{"compound": "NH adsorbed on amorphous HfO2 with 6.7 OH per nm²", "system": "coverage 0.84 per nm², intact", "method": "r2SCAN+rVV10", "remark": "one small patch, and a learned potential made the glass; a bond of the surface opens", "E_def(surface) [eV]": 1.55, "adsorbate deformation energy [eV]": 0.02, "adsorbate-surface interaction energy E_int at the adsorbed geometry [eV]": -3.73, "nonlocal dispersion contribution to the adsorption energy [eV]": -0.14, "change in vibrational zero-point energy (ZPE) due to adsorption [eV]": 0.23, "largest harmonic wavenumber of the adsorbed species [1/cm]": 3484}
{"compound": "B₂H₆ adsorbed on H-terminated Si(111), with one H on each top Si atom", "system": "molecular adsorption, coverage 0.87 nm⁻²", "method": "r2SCAN+rVV10", "E_def(surface) [eV]": 0.00, "adsorbate deformation energy [eV]": 0.00, "adsorbate-surface interaction energy E_int at the adsorbed geometry [eV]": -0.15, "nonlocal dispersion contribution to the adsorption energy [eV]": -0.12}
{"compound": "CH₄ on α-cristobalite SiO₂ (101) with 4.9 F per square nanometre", "system": "molecular adsorption, coverage 0.61 nm⁻²", "method": "r2SCAN+rVV10", "E_def(surface) [eV]": 0.00, "adsorbate deformation energy [eV]": 0.00, "adsorbate-surface interaction energy E_int at the adsorbed geometry [eV]": -0.16, "nonlocal dispersion contribution to the adsorption energy [eV]": -0.10, "change in vibrational zero-point energy (ZPE) due to adsorption [eV]": 0.03, "largest harmonic wavenumber of the adsorbed species [1/cm]": 3151}
{"compound": "WOCl₄ on a (2×2)-O overlayer at hcp hollows on Ru(0001), θ_O = 1/4 ML", "system": "molecular adsorption, coverage 0.99 nm⁻²", "method": "r2SCAN+rVV10", "remark": "at best metastable, as a reacted form is lower in r2SCAN+rVV10", "E_def(surface) [eV]": 0.33, "adsorbate deformation energy [eV]": 2.77, "adsorbate-surface interaction energy E_int at the adsorbed geometry [eV]": -6.17, "nonlocal dispersion contribution to the adsorption energy [eV]": -0.87, "change in vibrational zero-point energy (ZPE) due to adsorption [eV]": 0.01, "largest harmonic wavenumber of the adsorbed species [1/cm]": 831}
{"compound": "Hf(OiPr)4 adsorbed on bare Cu(111)", "system": "molecular adsorption, coverage 0.67 nm⁻²", "method": "r2SCAN+rVV10", "E_def(surface) [eV]": 0.12, "adsorbate deformation energy [eV]": 0.36, "adsorbate-surface interaction energy E_int at the adsorbed geometry [eV]": -2.46, "nonlocal dispersion contribution to the adsorption energy [eV]": -1.18}
{"compound": "SeEt2 adsorbed on hydroxylated α-Al2O3(0001), with 15.3 bridging OH per nm²", "system": "molecular adsorption, coverage 0.73 nm⁻²", "method": "r2SCAN+rVV10", "E_def(surface) [eV]": 0.04, "adsorbate deformation energy [eV]": 0.04, "adsorbate-surface interaction energy E_int at the adsorbed geometry [eV]": -0.78, "nonlocal dispersion contribution to the adsorption energy [eV]": -0.37}
{"compound": "SiMe3(NMe2) adsorbed on hydroxylated anatase TiO2(001), with 4.7 terminal OH per nm²", "system": "coverage 0.78 per nm², intact", "method": "r2SCAN+rVV10", "remark": "the real surface's reconstruction is left out; at best metastable, as a reacted form is lower in r2SCAN+rVV10", "E_def(surface) [eV]": 0.66, "adsorbate deformation energy [eV]": 0.23, "adsorbate-surface interaction energy E_int at the adsorbed geometry [eV]": -1.85, "nonlocal dispersion contribution to the adsorption energy [eV]": -0.58}
{"compound": "dicobalt hexacarbonyl tert-butylacetylene adsorbed on TiN(111), with a full layer of O in the places of the next N", "system": "coverage 0.68 per nm², intact", "method": "r2SCAN+rVV10", "remark": "an idealized termination", "E_def(surface) [eV]": 0.01, "adsorbate deformation energy [eV]": 0.02, "adsorbate-surface interaction energy E_int at the adsorbed geometry [eV]": -0.83, "nonlocal dispersion contribution to the adsorption energy [eV]": -0.72}